DFT results

amorphous Ge0.8Si0.2O2 on GaN was studied in r²SCAN with hybrid band edges (remark: a learned potential made the glass), where its hole barrier equals 2.588 eV.
Within r²SCAN+rVV10, a film of MAX-phase Ti2AlN(0001) on monoclinic Ga4GeO8(20-1) is found to have a shortest distance across of 1.92 Å and an interface dipole of -1.40 eV.
Within r²SCAN+rVV10, a film of tetragonal Cu2HgSiTe4(001) on L-Mg2NF(001) is found to have a work of separation of 0.91 J/m², a shortest distance across of 1.96 Å and an interface dipole of 1.08 eV.
a cubic LaAlO3(110)/cubic Xe(110) stack was studied in r²SCAN+rVV10 with HSE06 band edges, where its valence offset (film less substrate) equals 0.91 eV and its conduction offset (film less substrate) equals -1.19 eV.
Within r²SCAN with HSE06 band edges, a WNi4/GaN(000-1) Schottky contact (remark: this method failed its lab check) is found to have an electron barrier of 1.13 eV and a hole barrier of 2.02 eV.
a Co2Si/BP(001) Schottky contact was studied in r²SCAN with HSE06 band edges (remark: this method failed a lab check: a barrier's change between two contacts on one III–V crystal; this method failed a lab check: a barrier's change between two nitrides or other such compounds on Si or Ge), where its electron barrier equals 1.33 eV and its hole barrier equals 0.61 eV.
the ZrNCl monolayer/Ti(0001) interface was studied in r²SCAN+rVV10 (remark: the sheet didn't stay whole), where its unrelaxed work of separation equals 1.354 J/m², its spacing equals 2.316 Å, its work function of the contact equals 4.510 eV and its change of vacuum level on adding the sheet equals -0.140 eV.
Fm-3m LaP(100) on R-3m RbSmO2(0001) was studied in r²SCAN+rVV10, where its work of separation equals 0.24 J/m², its shortest distance across equals 3.80 Å and its interface dipole equals 1.79 eV.
Within a dielectric-dependent hybrid + spin-orbit coupling, the interface of β-Al0.25In0.5Ga1.25O3 with β-Ga1.5In0.5O3, strained to β-Al0.25In0.5Ga1.25O3 (010) (remark: this method failed a lab check: barrier for holes) is found to have a hole barrier from the first layer into the second of 0.065 eV.
amorphous P0.9Mg0.1O2.35 on GaN was studied in r2SCAN (remark: a learned potential made the glass), where its insulator density equals 1.989 g/cm³ and its insulator's optical permittivity equals 2.007.
Within r²SCAN+rVV10 with HSE06 band edges, hexagonal Hf2S(0001) on a wurtz-stannite Cu2ZnSiS4(110) substrate (remark: this method failed a lab check: a barrier's change between two metals on one substrate) is found to have an electron barrier of 1.71 eV and a hole barrier of 0.99 eV.
Within r2SCAN, Co in place of Ni at the interface of NiSi(001) on Si(001) (1.12×10¹⁴ per cm²) (remark: the contact is strongly strained; an idealized interface; this method failed its lab check) is found to have an energy relative to the main interface site (as an interstitial, in the interior of Si) of 2.29 eV, an energy relative to the main interface site (in place of Ni, in the third atomic layer of NiSi) of 0.04 eV, an energy relative to the main interface site (in place of Ni, in the fourth atomic layer of NiSi) of 0.00 eV and an energy relative to the main interface site (in place of Ni, in the interior of NiSi) of -0.06 eV.
Within r²SCAN+rVV10 with HSE06 band edges, fcc Pd(111) on a trigonal HfS2(0001) substrate (remark: this method failed a lab check: a barrier's change between two metals on one substrate) is found to have an electron barrier of 0.42 eV and a hole barrier of 1.42 eV.
a Pt2Ge/Si(001) Schottky contact was studied in r²SCAN with HSE06 band edges, where its electron barrier equals 0.67 eV and its hole barrier equals 0.45 eV.
an olivine-type Ca2GeO4(100)/orthorhombic Zr3N4(100) stack was studied in r²SCAN+rVV10 with HSE06 band edges, where its valence offset (film less substrate) equals -2.33 eV and its conduction offset (film less substrate) equals 1.16 eV.
Within r²SCAN+rVV10, the WSe2 monolayer/NiSi2(111) interface is found to have a unrelaxed work of separation of 0.358 J/m², a spacing of 3.219 Å, a work function of the contact of 4.644 eV and a change of vacuum level on adding the sheet of -0.214 eV.